First-principles data

MoWNb2S4Se4 [Pmm2] was studied in DFT-LDA (remark: doubtful: it includes the strain energy of another functional's geometry), where its excess enthalpy over a mechanical mixture of P-6m2 MoNbS2Se2 and P-6m2 WNbS2Se2 equals 0.060 meV atom⁻¹.